{"compound": "Cs₂S₃", "space_group": "#36", "system": "(100)-oriented surface, 15.1 Å film", "method": "PBEsol", "valence band maximum below the vacuum level [eV]": 4.27}